{"compound": "ruthenium aluminide", "space_group": "Pm-3m", "system": "migration of the B interstitial, at the highest saddle for diffusion in three dimensions, B next to 4 Ru and 1 Al", "method": "DFT-r2SCAN", "minimum B-Ru distance [Å]": 1.84, "minimum B-Al distance [Å]": 1.92, "distance from B to the nearest ideal Al lattice site [Å]": 1.23, "B jump distance [Å]": 2.11}